Formula  Symmetry  System  Theory  Remark  Result
Pt2SnGeSe2  P21, monoclinic  -4.5% biaxial strain in the (001) plane  MACE-MPA-0 (machine-learned potential)  -  ΔE vs. the undeformed cell 58.02 meV atom⁻¹; half-trace of the in-plane stress tensor (compression negative) -10.94 GPa
MoW3S8  Imm2, orthorhombic  -0.5% uniaxial strain along [100]  PET-OMat-S+D3(BJ) (machine-learned potential)  -  ΔE vs. the undeformed cell 0.293 meV atom⁻¹; tension-positive uniaxial stress -1.086 GPa
Cu4Ge2TeSSe4  Cm  -1% biaxial strain in the (010) plane  DFT (r2SCAN)  -  ΔE vs. the undeformed cell 1.916 meV atom⁻¹; half-trace of the in-plane stress tensor (compression negative) -1.312 GPa
SC16 gallium(III) arsenide  -  +0.8% biaxial strain in the (001) plane  bond-order (force field)  -  ΔE vs. the undeformed cell -0.391 meV atom⁻¹; half-trace of the in-plane stress tensor (compression negative) 1.125 GPa
La5P4Sb  C2/m, monoclinic  +1% biaxial strain in the (001) plane, other dimensions held  DFT-PBEsol  -  ΔE vs. the undeformed cell 2.902 meV atom⁻¹; half-trace of the in-plane stress tensor (compression negative) 1.699 GPa
YRuIr  Imma, orthorhombic  -1.2% biaxial strain in the (001) plane  PET-MAD-S 1.6 (machine-learned potential)  -  ΔE vs. the undeformed cell 3.118 meV atom⁻¹; half-trace of the in-plane stress tensor (compression negative) -2.409 GPa
stannite Cu2ZnSiTe4  I-42m, tetragonal  +1.6% biaxial strain in the (001) plane  optB88-vdW  -  ΔE vs. the undeformed cell 2.729 meV atom⁻¹; half-trace of the in-plane stress tensor (compression negative) 0.892 GPa
Ba3As2Sb  P-62m, hexagonal  -3.6% biaxial strain in the (10-10) plane  PET-OMat-S (machine-learned potential)  -  ΔE vs. the undeformed cell 14.21 meV atom⁻¹; half-trace of the in-plane stress tensor (compression negative) -1.724 GPa
TiIrCo4  F-43m, cubic  +2.4% uniaxial strain along [001]  PET-OMat-S (machine-learned potential)  -  ΔE vs. the undeformed cell 4.556 meV atom⁻¹; tension-positive uniaxial stress 4.919 GPa
SnBi2ZrO6  R3  +1.5% shear strain between [0001] and [1-100]  DFT (r2SCAN)  -  ΔE vs. the undeformed cell 0.104 meV atom⁻¹; stress in shear 0.146 GPa
Sn4Pb2STe5  P3m1  +1.5% uniaxial strain along [11-20]  DFT-PBEsol  -  ΔE vs. the undeformed cell 0.917 meV atom⁻¹; tension-positive uniaxial stress 0.713 GPa
tungsten(VI) oxide  P-421m, tetragonal  -2.4% uniaxial strain along [001]  PET-OMat-S (machine-learned potential)  doubtful  ΔE vs. the undeformed cell 14.70 meV atom⁻¹; tension-positive uniaxial stress -13.18 GPa
Ni5AgIn9  P31m, trigonal  +2% biaxial strain in the (0001) plane  DFT-PBEsol  doubtful  ΔE vs. the undeformed cell 8.674 meV atom⁻¹
MoPSb  Cmc21, orthorhombic  -0.8% biaxial strain in the (100) plane  MACE-MPA-0 (machine-learned potential)  -  ΔE vs. the undeformed cell 1.615 meV atom⁻¹; half-trace of the in-plane stress tensor (compression negative) -1.880 GPa
RaCrS2  P4/nmm, tetragonal  +1.5% biaxial strain in the (001) plane  DFT (LDA)  -  ΔE vs. the undeformed cell 5.517 meV atom⁻¹; half-trace of the in-plane stress tensor (compression negative) 2.485 GPa
AlGaTe2  P4/nmm, tetragonal  -0.5% biaxial strain in the (001) plane  PET-OMat-S (machine-learned potential)  -  ΔE vs. the undeformed cell 0.294 meV atom⁻¹; half-trace of the in-plane stress tensor (compression negative) -0.372 GPa
Pb3SnTe4  C2/m, monoclinic  -1% biaxial strain in the (001) plane  CHGNet 0.3.0 (machine-learned potential)  -  ΔE vs. the undeformed cell 0.400 meV atom⁻¹; half-trace of the in-plane stress tensor (compression negative) -0.204 GPa
K2CuAuCl6  I4/mmm, tetragonal  +1% biaxial strain in the (001) plane  DFT (r2SCAN)  -  ΔE vs. the undeformed cell 0.588 meV atom⁻¹; half-trace of the in-plane stress tensor (compression negative) 0.511 GPa
lithium niobite  P63/mmc, hexagonal  -2.4% uniaxial strain along [11-20]  SevenNet-0 (machine-learned potential)  -  ΔE vs. the undeformed cell 3.235 meV atom⁻¹; tension-positive uniaxial stress -4.399 GPa
BaGe2As2  P42mc  +1.5% shear strain between [001] and [100]  SOGGA11  -  ΔE vs. the undeformed cell 0.540 meV atom⁻¹; stress in shear 0.436 GPa
TiCo6Al6  Immm, orthorhombic  +2% biaxial strain in the (001) plane  EAM (force field)  doubtful: it relaxed to a cell whose proportions differ from the given one's by over 8%  ΔE vs. the undeformed cell 4.474 meV atom⁻¹; half-trace of the in-plane stress tensor (compression negative) 2.396 GPa
platinum(II,IV) oxide  Pm-3n, cubic  -0.5% uniaxial strain along [001]  DFT-PBEsol  -  ΔE vs. the undeformed cell 0.223 meV atom⁻¹; tension-positive uniaxial stress -1.025 GPa
AgCu2I4  P-42m, tetragonal  +2% biaxial strain in the (110) plane  MACE-MPA-0 (machine-learned potential)  -  ΔE vs. the undeformed cell 2.729 meV atom⁻¹; half-trace of the in-plane stress tensor (compression negative) 0.629 GPa
Co3Ni  R-3m, rhombohedral  +1.5% biaxial strain in the (0001) plane  MACE-MPA-0 (machine-learned potential)  -  ΔE vs. the undeformed cell 6.273 meV atom⁻¹; half-trace of the in-plane stress tensor (compression negative) 5.882 GPa